Q: What does rev-vdW-DF2 give for CHOH adsorbed on Mo(110) precovered with 6.2 O per nm² (1.12 nm² cell)?
A: The nearest surface Mo distance from adsorbate C is 2.15 Å, the nearest surface Mo distance from adsorbate O is 2.25 Å, the C–H bond distance in the adsorbate is 1.10 Å, the C–O bond distance in the adsorbate is 1.52 Å and the O–H bond distance in the adsorbate is 0.98 Å.